First-principles data

Calculations on SrRuNiO6 (P312) with DFT-r2SCAN yield a density of states within about 0.2 eV of the Fermi energy of 0.425 states/eV per atom, a spin polarisation of the electronic states near the Fermi level of 100 % and a maximum spin magnetic moment on a single atom of 1.157 μB.
With SevenNet-l3i5 (machine-learned potential), we obtain for Zr2Ir2Al3Ga (Cm) a speed of sound (shear waves, polycrystal) of 1.502 km s⁻¹ and a θD^el of 197.4 K.
Calculations on I substituting for Te (next to 1 Ca and 5 La) in CaLa4Te5 (I4/m) (1 in 15) with DFT-HSE06 (remark: doubtful: it includes the strain energy of another functional's geometry) yield an energy of substitution of 1.31 eV.
Calculations on an isolated sheet of HfVS2Se2 (Pm) (1L) with HISS yield a total magnetic moment per atom of 0.21 μB per atom.
With DFT-PBEsol, we obtain for Ge at the P position (Ge_P) in HfP2S6 (Fdd2) (substitution level 1/8) an energy of substitution of 1.25 eV.
Calculations on V substituting for Hf (site 1 of 2) in Pb3Hf2TiO9 (P3m1) (1 in 4) with LDA+U yield a M_tot per cell of 1 μB and a maximum spin magnetic moment on a single atom of 1.002 μB.
Calculations on the (111) face of Ti3Te (Pm-3m) (9.4-Å-thick slab) with PET-OMat-S (machine-learned potential) yield a surface energy of 1.06 J/m².
With DFT-PBEsol, we obtain for a (11-20) slab of In2CoNiSb2 (approximately 9 Å thick, {110} in cubic notation, with gold replacing the outermost cobalt) a density of states within about 0.2 eV of the Fermi energy of 0.362 states/eV per atom.
Calculations on a neutral Ti-on-Al antisite (Ti_Al) in TiCoAl (Cmcm) (36-atom cell, μi = μi(pure element)) with r2SCAN+rVV10 yield an E_form of 0.95 eV.
With DFT-PBEsol, we obtain for a neutral Co self-interstitial (Co_i) in Sc6CoTe2 (P-62m) (27-atom cell, μi = μi(pure element)) an E_form of 0.43 eV.
Calculations on CuAs2Se (P3m1) with DFT (LDA) yield a bulk modulus B0 of 64 GPa.
With DFT-PBEsol, we obtain for PtGeS2Se (C2/m) a calculated widest DOS gap near the Fermi level EF of 0.810 eV and a calculated HOMO-LUMO gap of 0.810 eV.